First-principles data

| crystal | space group | system | functional | remark | defect formation enthalpy ΔH_f [eV] |
|---|---|---|---|---|---|
| LaZn5Ga7 | C2 | neutral V_Zn defect (next to 6 Ga and 4 Zn), 26-atom cell, from the pure elements | vdW-DF2 | doubtful: it includes the strain energy of another functional's geometry | -1.1 |
| AgBiTe2 | R-3m | neutral V_Ag defect, 28-atom cell, from the pure elements | r²SCAN | - | 0.1 |
| MnCoZn2 | P4mm | neutral V_Co defect, 32-atom cell, from the pure elements | GGA-PBEsol | doubtful: it relaxed to a cell whose proportions differ from the given one's by over 8% | 1.9 |
| Au6Si | P4/mmm | neutral Au vacancy (site 2 of 3), 28-atom cell, Si-rich | HSE | doubtful: it includes the strain energy of another functional's geometry | 0.6 |
| Ga5Al2P7 | R3m | neutral Ga vacancy (site 5 of 5), 42-atom cell, from the pure elements | GGA-PBEsol | - | 4.3 |
| NbSn3S8 | - | neutral Nb_Sn defect (site 1 of 2) in a sheet, 36-atom cell, from the pure elements | MACE-MPA-0 (machine-learned potential) | - | -1.6 |
| BaCu2P2 | P4/nmm | neutral V_P defect (4-fold site), 30-atom cell, from the pure elements | HSE | doubtful: it includes the strain energy of another functional's geometry | 0.0 |
| Cd3HgSe2Te2 | Pm | neutral V_Te defect (next to 3 Cd and 1 Hg), 32-atom cell, from the pure elements | LDA | doubtful: it includes the strain energy of another functional's geometry | 2.2 |
| CsClF2 | R-3m | neutral V_Cl defect, 32-atom cell, from the pure elements | HSE | doubtful: it includes the strain energy of another functional's geometry | 2.7 |
| Ce4Rh12Si | Im-3m | neutral Rh_Ce defect, 34-atom cell, from the pure elements | LDA | doubtful: it includes the strain energy of another functional's geometry | 4.2 |
| Hf4ZrS10 | P-3m1 | neutral S vacancy (site 2 of 5), 60-atom cell, from the pure elements | LDA | doubtful: it includes the strain energy of another functional's geometry | 4.3 |
| ε-Fe3C | - | neutral B_i defect, 24-atom cell, from the pure elements | PET-OMat-S (machine-learned potential) | - | 0.9 |
| Al7P3As3Sb | Imm2 | neutral As vacancy (site 3 of 3), 28-atom cell, from the pure elements | GGA-PBEsol | - | 3.7 |
| TiCuAl5 | R3m | neutral O_i defect, 28-atom cell, from the pure elements | MS0 | doubtful: it includes the strain energy of another functional's geometry | -3.0 |
| Ti3Ta3C4Si2 | P-3m1 | neutral Ti_Ta defect (3-fold site), 48-atom cell, from the pure elements | GGA-PBEsol | - | -0.7 |
| Nb2PtNi | P4/mmm | neutral V_Pt defect, 32-atom cell, from the pure elements | MACE-MPA-0 (machine-learned potential) | - | 3.1 |